Simulation summary

Compound & Symmetry & System & experiment & Functional & Calculated band-gap energy [eV] \\
\hline
HfN & P-62m & - & HfN (Fm-3m): band gap = 0 eV (a metal, no gap) & hybrid DFT (HSE06) & 0.0 \\
MgZnO2 & I-42d & - & Mg0.5Zn0.5O (alloy): band gap = 4.5 eV (film) & GW (G0W0 from PBE) & 3.8 \\
RbTe & Pbam & - & - & hybrid DFT (HSE06) & 1.6 \\
Mg$_{3}$Pb$_{2}$Pd$_{4}$ & P-3m1 & - & - & HSEsol & 0.0 \\
Cl$_{3}$Cs$_{2}$I$_{3}$Ti & Fmm2 & - & - & DSH & 3.3 \\
B-O$_{5}$Ta$_{2}$ & - & +2.25% uniaxial strain along [100] & unstrained O5Ta2 (phase not stated): band gap = 3.9 eV & GW (G0W0 from r2SCAN) & 4.5 \\
Ga$_{2}$GeIr$_{4}$SiSr$_{4}$ & I4mm & - & - & vdW-DF-C09 & 0.0 \\
NbRu$_{3}$VW & P4mm & +1.6% biaxial strain in the (001) plane & - & hybrid DFT (HSE06) & 0.0 \\